{"formula": "Ti3Co5Al2", "sg": "P4/mmm", "xc": "MGGAC", "magnetic moment [Bohr magnetons per atom]": 0.3}
{"formula": "TiPt2CoGe2", "sg": "P-6m2", "case": "at 6 GPa", "xc": "HSE06 hybrid DFT", "magnetic moment [Bohr magnetons per atom]": 0.3}
{"formula": "Fe4CoAl5", "sg": "P4/mmm", "xc": "BEEF-vdW", "magnetic moment [Bohr magnetons per atom]": 0.3}
{"formula": "KCrF6", "sg": "R-3", "case": "parallel spin alignment", "xc": "DFT-LDA", "magnetic moment [Bohr magnetons per atom]": 0.1}